According to rev-vdW-DF2, Mo(111) with adsorbed CH3CHCH2 has a smallest bond length between C of the adsorbate and Mo of the surface of 2.29 Å, a smallest bond length between H of the adsorbate and Mo of the surface of 2.14 Å, a longest C-H bond length in the adsorbate of 1.14 Å and a max. C-C bond length (adsorbate) of 1.52 Å.